amorphous SiO2 with 4.1 OH per nm², acetone adsorbed, 1.45 nm² cell, gas at 10 Pa
functional: transition-state theory on HSE06-D3(BJ)//r²SCAN+rVV10
remark: not checked against measurements; one patch of a glass that a learned potential made; the slab has a lower form
log10 of the equilibrium site occupancy (fraction of sites) by the intact molecule at 250 °C, neglecting reactions: -2.4